DFT results

According to HSE, KLaBe4N4 (I4/mcm) has a computed band gap E_g of 2.86 eV. According to r²SCAN+rVV10, Na3YCl6 (R-3) has a computed direct gap E_g^dir of 5.95 eV. At the r²SCAN level, scheelite-type CaMoO₄ (I4₁/a) shows an electron Fröhlich coupling constant α of 4.65, an electron Fröhlich polaron binding energy E_pol of 299.7 meV, a hole Fröhlich coupling constant α of 4.66, a large-polaron binding energy E_p (holes) of 301.5 meV, a clamped-ion dielectric constant ε_∞ for polaron modeling of 3.75 and a static relative permittivity ε_s entering the polaron model of 10.9. At the r²SCAN level, a neutral oxygen vacancy in Hg₂CrO₅ (P1̄) shows a change in net magnetic moment per vacancy of 0.00 μB. At the VASP (PBEsol) level, WS2, doped with 10^20.27 cm⁻³ Nb, grown at 900 °C with anion share 0.8 shows a common logarithm of the number of holes per cubic centimeter of 20.27, an acceptor level above the valence band maximum of 0.110 eV, a log10 concentration at the solubility limit (at./cm³) of 20.81 and a supersaturation Δμ of -0.350 eV. At the r²SCAN level, Ag₂CdGeS₄ (Pmn2₁) shows a net spin moment of 0.00 μB per atom. According to r²SCAN, Zr₅C₄N (R3̄m) has a net spin moment of 0.00 μB per atom. At the GGA-PBE level, the (041) surface of IrBe (Cmcm) shows a surface energy σ of 2.29 J/m2. At the r²SCAN+rVV10 level, chalcopyrite CuAlTe₂ shows a volumetric mass density of 5.31 g/cm³ and an E_coh of 3.62 eV/atom. Experiment gives it a density of 5.5 g/cm³ (chalcopyrite). According to r²SCAN, the (001) surface plane of SrIr₂Al₂ (P4/nmm) has a surface energy σ of 1.28 J/m2. At the r²SCAN+rVV10 level, the (211) surface plane of ScAu₄ (I4/m) shows a surface energy σ of 1.71 J/m2. At the GGA-PBE level, the Σ = 5 (310) CSL boundary in Mo with B and N segregants shows a grain boundary energy of -1.21 J/m2, a grain-boundary embrittlement energy E_emb of -0.048 eV per solute, an E_seg (weakest-bound solute) of -2.18 eV and an excess free volume per unit boundary area of 0.545 Å. According to r²SCAN, BaNiN (Pnma) has a net spin moment of 0.00 μB per atom. According to r²SCAN+rVV10, GeTa₂Se₂ (R3m) has a net spin moment of 0.00 μB per atom. At the VASP (PBEsol) level, SnSe, doped with 10^18.33 cm⁻³ Na, grown at 700 °C with anion share 1 shows a common logarithm of the number of holes per cubic centimeter of 20.48, a log10 of the compensating charge density in cm⁻³ of 15.69, a log10 concentration at the solubility limit (at./cm³) of 20.87 and a supersaturation Δμ of -0.662 eV. At the GGA-PBE level, rock-salt PaC shows a volumetric mass density of 12.31 g/cm³, an E_hull (compound itself excluded from the hull) of -40 meV per atom, an E_coh of 7.87 eV/atom and a total DOS at the Fermi energy of 0.87 per eV per atom. At the r²SCAN level, cubic CaSiO₃ perovskite shows a volumetric mass density of 4.24 g/cm³, an E_hull (compound itself excluded from the hull) of 195 meV per atom and an E_coh of 6.14 eV/atom. As measured, CaSiO3 (Pm-3m) has a density of 4.2 g/cm³ (cubic perovskite, 298 K). According to VASP (PBEsol), SnS with 30% SnSe, doped with 10^18.4 cm⁻³ Na, grown at 350 °C with anion share 1 (remark: in holes, at the solubility limit) has a common logarithm of the doping limit per cubic centimetre of 20.27. According to GGA-PBE, the silicon dimer capped by H₂N (left) and Cl (right) has a destabilisation due to strain and steric congestion of 0.03 eV per dimer and an electron removal energy of 4.74 eV. According to r²SCAN, WCrB₆ (R3m) has a volumetric mass density of 7.24 g/cm³, an E_hull (compound itself excluded from the hull) of 81 meV per atom, an E_coh of 6.30 eV/atom and a total DOS at the Fermi energy of 0.11 per eV per atom. According to r²SCAN, ZrOS (P213) has a formation energy from the elements of -2.80 eV/atom. According to vdW-DF-cx, antifluorite K₂PtCl₆ (Fm3̄m) has a formation energy from the elements of -1.39 eV/atom. As measured, it has a formation enthalpy of -1238.5 kJ/mol, or -1.4262 eV/atom (single crystal, 298 K). At the PET-MAD, harmonic (on a structure that the potential relaxed and DFT didn't) level, RbBaBiF₆ (Imm2) shows a MLIP-predicted lowest ω_opt(Γ) (< 0 if imaginary) of -69 1/cm, a highest zone-centre mode wavenumber from an ML force field neglecting LO/TO splitting of 395 1/cm, a lowest phonon frequency at cell-doubling wavevectors from a machine-learning potential (negative if imaginary) of -66 1/cm, a largest imaginary phonon frequency from a machine-learning potential (given as negative, 0 if none) of -69 1/cm and an upper limit of the phonon spectrum predicted by an ML potential of 417 1/cm. According to r²SCAN+rVV10, averaged at 300 K, ZnAl₂O(BO₃)₂ (R32) has a direction-averaged hole mass of 4.45 m₀. At the r²SCAN+rVV10 level, the (001) surface plane of PbFCl-type LaSF shows a surface energy σ of 0.75 J/m2. According to r²SCAN, ZrAsP (P4/nmm) has a formation energy from the elements of -1.00 eV/atom. At the r²SCAN+rVV10, against HSE06's band edges level, an interstitial hydrogen atom in Ca₂BiI (I4₁/amd) shows a donor depth below E_c of 0.89 eV, an E_A − E_V of 0.73 eV and a distance of the deepest charge transition level from the closer band edge of 0.73 eV. According to r²SCAN, NaLa₈H₈S₆ (R3̄m) has a volume of 19.6 Å3/atom. At the r²SCAN level, Föppl-structure Li₂O₂ shows a volumetric mass density of 2.38 g/cm³ and an E_hull (compound itself excluded from the hull) of -38 meV per atom. In experiments on it, the density is 2.36 g/cm³ (given as specific gravity). According to r²SCAN, the (0001) surface of NaHf4P5 (R-3m) has a surface energy σ of 0.67 J/m2. According to our DFT code (PBEsol), Si: silicon with 1 Ga, 1 N and 2 H added, and 1 Si removed, structure c9b45e has an energy relative to the initial configuration of -2.61 eV. At the DD-RSH-CAM with spin-orbit coupling level, AgAlGeSe4 (I-4) shows a computed band gap E_g of 2.97 eV. When AgAlGeSe4 (phase not stated) is measured, the optical gap is 2.02 eV (298 K).